Calculated properties

ordered Sn0.25Ge0.5Si0.25O2 [Pmmm, No. 47] was studied in MACE-MPA-0+D3(BJ) (machine-learned potential) (remark: doubtful: the cell and its end members may not have kept one structure), where its energy of mixing from Ge3SiO8 and Sn3SiO8 in the Pmmm structure equals 59.34 meV/atom.
ordered Sn0.5Ge0.25Si0.25O2 [Pmmm, No. 47] was studied in r2SCAN meta-GGA (remark: doubtful: it includes the strain energy of another functional's geometry), where its energy of mixing from Ge3SiO8 and Sn3SiO8 in the Pmmm structure equals -3.760 meV/atom.